DFT results

first transition state in the aqueous cleavage of the B-N bond of B(NH2)(OH)-NHB(NH2)2 (a cluster model of boron nitride) by water, 3 further explicit waters, in pure water, associative path; at this point: B-O forms
functional: B3LYP-D4/C-PCM
B–N distance to the leaving group: 1.461 Å
imaginary frequency (absolute value): 221 cm⁻¹
B···O distance for the bond being formed: 1.939 Å
∠(forming bond, bond to LG): 106 °